{"formula": "iron vanadium molybdenum oxide (FeVMoO7)", "sg": "No. 146", "xc": "r²SCAN+U", "net magnetic moment μ [Bohr magnetons per atom]": 0.00}
{"formula": "cesium nickel sulfide (CsNiS2)", "sg": "No. 71", "xc": "r²SCAN+rVV10", "net magnetic moment μ [Bohr magnetons per atom]": 0.00}
{"formula": "samarium cobalt chromium oxide (Sm2CoCrO6)", "sg": "No. 14", "xc": "r²SCAN", "remark": "4f moments left out", "net magnetic moment μ [Bohr magnetons per atom]": 0.00}
{"formula": "lithium zinc nitride (LiZn4N3)", "sg": "No. 44", "xc": "r²SCAN", "net magnetic moment μ [Bohr magnetons per atom]": 0.00}